First-principles data

[DFT-r2SCAN] monoclinic HfO₂ [P2₁/c], F_O-La_Hf, charge 0, on the O site with 3 Hf at 2.04 to 2.14 Å, atom: Hf with 6 O at 2.05 to 2.16 Å and 1 F at 2.17 Å, 2.2 Å from the defect: Bader charge of Hf (ground state) = 2.66 e, change in the Bader charge of Hf (from the perfect crystal) = 0.01 e